First-principles data

FeAsO4 (space group I41md) by PBEsol -> total magnetic moment per atom 0.17 μB/atom
FeAs₂O (space group Pmc2₁) by r²SCAN+rVV10 -> total magnetic moment per atom 0.00 μB/atom
D022 VPd₃, applied [100]–[001] shear of +1.5% by PBEsol+SOC -> total magnetic moment per atom 0.12 μB/atom
MnFeInGa intermetallic (space group Pmmm), -3% biaxial strain in (010), no Poisson relaxation by LAK -> total magnetic moment per atom 1.49 μB/atom
TaWV₂S₈ (tantalum tungsten vanadium sulfide) (space group Pmm2), under biaxial strain of +1.6% in the (010) plane by r2SCAN -> total magnetic moment per atom 0.21 μB/atom
wolframite-type NiMoO₄, uniaxial [100] strain of +2.4% by HSE06 (remark: not the ground state) -> total magnetic moment per atom 0.33 μB/atom
NaMnSe2 (space group I-4m2) by LDA+SOC -> total magnetic moment per atom 1.00 μB/atom
ZrMoS₃Te (space group P3m1) by LDA -> total magnetic moment per atom 0.00 μB/atom
CrGeS₂ (space group R3̄m) by HSE12s (remark: not the ground state) -> total magnetic moment per atom 0.76 μB/atom
Mn₂GaC (manganese gallium carbide) (space group C2/m) by PBEsol (remark: doubtful: it relaxed to a cell whose proportions differ from the given one's by over 8%) -> total magnetic moment per atom 0.85 μB/atom
RhNiCu2 (space group Pmm2) by PBEsol -> total magnetic moment per atom 0.20 μB/atom
FeNiCu2 (space group P4mm) by PBEsol -> total magnetic moment per atom 0.75 μB/atom
ScMn₂Si₂ (scandium manganese silicide) (space group I4/mmm) by r2SCAN -> total magnetic moment per atom 0.89 μB/atom
FeCoNi₄ intermetallic (space group Pmm2) by optB88-vdW -> total magnetic moment per atom 1.11 μB/atom
CaFeO₃ (calcium iron oxide) (space group Pm3̄m), cell parameters taken from BaFeO₃ by rVV10+U -> total magnetic moment per atom 0.86 μB/atom
TiTaMnNi intermetallic (space group F4̄3m), cell parameters taken from TiTaMnIr by TPSS -> total magnetic moment per atom 0.00 μB/atom